Simulation summary

With r2SCAN, we obtain for Ce₄Mg₅Ge₆ (Cmc2₁) a Ge–Ge nearest-neighbor distance of 2.55 Å, a nearest-neighbour bond length d(Mg–Ge) of 2.62 Å and a nearest-neighbour bond length d(Ce–Ge) of 3.06 Å.

With r2SCAN+U, we obtain for Ac₃MnGa₂O₉ (C2/m) an electron density-of-states effective mass of 0.79 m_0, an effective conduction band density of states (300 K) of 1.8e+19 per cm³, an E(next same-spin CB) − E(lowest CB) of 3.92 eV, a separation between Ec↑ and Ec↓ of 1.97 eV, a mh of 1.0 m_0 and a hole DOS effective mass of 0.78 m_0.

With r2SCAN, we obtain for LiLaPdGe₂ (I4̄m2) an unscreened Drude plasma energy of 4.69 eV, a smallest eigenvalue of the unscreened plasma frequency tensor of 4.27 eV, an energy of the lowest plasmon mode of 13.99 eV, a solar absorptance at zero transmittance of 48 %, a VLT (10 nm film) of 35 % and a spectral extent of optical hyperbolicity of 0.00 eV.

With r2SCAN, we obtain for Y₂Pt₃Al₄Ge (P4̄m2) an interband ε2 at 3 eV of 10 and an interband ε2 at 5 eV of 8.7.